Task: estimate the LAK on r2SCAN geometries result for an In atom (with a share of the trapped electrons; neighbours O at 2.14, 2.27, 2.34 and 2.42 Å; nearest metal Zn at 2.84 Å; 1.57 Å from the defect) at an O vacancy holding one H (charge -1; as H on metal; the missing O was bonded to 2 In and 2 Zn; nearest metals In at 1.6 Å, In at 1.9 Å, In at 2.5 Å, Zn at 2.5 Å and Zn at 2.8 Å) in amorphous mixed oxide of indium, gallium and zinc in the atomic proportions 5:1:6 (remark: such values missed their lab check, which had only other elements; a learned potential made the glass; it may ionize in a larger cell; metals trap two of the electrons, and in HSE06 such forms are almost never as stable as charge +1; includes a lasting rearrangement of the glass).
Answer: ¹¹⁵In C_Q -230 MHz and asymmetry η$_Q$ of the quadrupole coupling tensor 0.73

Task: estimate the r2SCAN result for an In atom (neighbours O at 2.06, 2.08, 2.10 and 2.27 Å; nearest metal Ga at 3.02 Å; 1.94 Å from the defect) at an O vacancy (charge +1; the missing O was bonded to 1 In and 2 Ga; nearest metals Ga at 1.7 Å, In at 1.9 Å, Ga at 2.3 Å, Ga at 3.2 Å and Ga at 3.4 Å) in indium gallium oxide (amorphous, 1 In per 5 Ga) (remark: not checked against measurements; a learned potential made the glass; this method's Ga and In couplings were 30 to 70% too small in two measured radicals; the isotropic part lacks core polarization; this form is never the stable one in HSE06).
Answer: isotropic hyperfine parameter a for In-115 1167 MHz, smallest-magnitude principal value of the ¹¹⁵In hyperfine tensor 1114 MHz, intermediate-magnitude principal value of the ¹¹⁵In hyperfine tensor 1126 MHz and largest-magnitude principal value of the ¹¹⁵In hyperfine tensor 1260 MHz